Task: estimate the PBE0-D3(BJ) result for the gas-phase reaction AlHEt2 → AlHEt + Et.
Answer: Al-C distance to the leaving ligand in the reactant 1.962 Å, total Wiberg-Mayer bond order to the leaving ligand 0.83, relaxed force constant of the bond that breaks 220 N/m, Bader charge on the leaving ligand in the reactant -0.75 e and electronic dissociation energy to unrelaxed fragments 356 kJ/mol

Q: What does PBE0-D3(BJ) give for the gas-phase reaction AlMe2(OiPr) → AlMe(OiPr) + Me?
A: The Al-C distance to the leaving ligand in the reactant is 1.952 Å, the total Wiberg-Mayer bond order to the leaving ligand is 0.81, the relaxed force constant of the bond that breaks is 229 N/m, the Bader charge on the leaving ligand in the reactant is -0.76 e and the electronic dissociation energy to unrelaxed fragments is 384 kJ/mol.

Task: estimate the PBE0-D3(BJ) result for the gas-phase reaction AlMe2(iPr) → AlMe2 + iPr.
Answer: Al-C distance to the leaving ligand in the reactant 1.976 Å, total Wiberg-Mayer bond order to the leaving ligand 0.78, relaxed force constant of the bond that breaks 209 N/m, Bader charge on the leaving ligand in the reactant -0.76 e and electronic dissociation energy to unrelaxed fragments 336 kJ/mol